Calculations on Ga-site Mn complexed with the H interstitial in hexagonal gallium nitride (charge 0, spin 5/2, about C3v symmetry, nucleus: Ga with 4 N at 1.93 to 2.00 Å, 2.73 Å from the atom with the most spin, mean of 3 alike) with r²SCAN on HSE06 geometries (remark: the isotropic part lacks core polarization; in a test radical the isotropic part was over 25% off the all-electron value) yield an isotropic hf interaction constant a of ⁶⁹Ga of 2.28 MHz and a Ga-69 dipolar hyperfine constant A_dip (A∥ = A_iso + 2A_dip) of 0.59 MHz.
With DD-PBE0 on HSE06 geometries, we obtain for Ga-site In complexed with Ga-site Mg in beta-gallium(III) oxide (charge +1, spin 1, on the Ga site with 6 O at a mean 2.00 Å and the Ga site with 6 O at a mean 2.00 Å, about C1 symmetry, nucleus: Ga with 6 O at 1.92 to 2.12 Å, 2.12 Å from the atom with the most spin) (remark: the isotropic part lacks core polarization) an isotropic hf interaction constant a of ⁶⁹Ga of -18.4 MHz and a Ga-69 dipolar hyperfine constant A_dip (A∥ = A_iso + 2A_dip) of 0.17 MHz.